Ba2ScNbO6 (Amm2), -3% biaxial strain in the (010) plane | DFT-PBEsol (remark: doubtful) | electron effective mass: 0.85 electron masses
ZrAu₂K₂Te₄ (C222) | DFT-r2SCAN | onset of strong absorption (10 per μm): 1.688 eV | reflectance at 589 nm: 38.06 % | refractive index at 589 nm: 3.570 | extinction coefficient at 589 nm: 1.473 | refractive index at 193 nm: 1.800 | extinction coefficient at 193 nm: 1.744
Pt₄Zr₂HfGe₄ (Immm) | DFT-r2SCAN | longest distance from Zr to its first shell of neighbours: 3.264 Å
TiTa₂Si₂C₅ (P3m1) | DFT-PBEsol | volume: 12 Å³ per atom
CuZn₂La₂ (C2/m) | DFT-PBEsol | density of states within about 0.2 eV of the Fermi level: 0.801 states/eV per atom
C₃H₃IN₂O₃ (P2₁/m) | HSE06+D3(BJ) | calculated smallest direct gap: 3.974 eV
InFe5S8 (C2/m) | MACE-MPA-0 (machine-learned potential) | shear modulus (Hill average): 30.81 GPa | Young's modulus (Hill average): 79.20 GPa | Poisson's ratio (Hill average): 0.285 | longitudinal speed of sound in a polycrystal: 4.555 km/s | transverse speed of sound in a polycrystal: 2.496 km/s | elastic Debye temperature: 331.6 K
In₅AsAlP₇ (R3m) | PET-MAD-S 1.6 (machine-learned potential) | bulk modulus: 65 GPa
Bi3InTe6 (R3m) | HSE06+D3(BJ) | calculated smallest direct gap: 0.918 eV
Fe2B (I4/mcm), at 3 GPa | DFT-PBEsol | change in volume: -1.218 %
PtRuCa₂O₆ (C2/m) | vdW-DF-cx | volume: 11 Å³ per atom
Hg₂CdS₂Se (C2) | r²SCAN+rVV10 | electron effective mass: 0.45 electron masses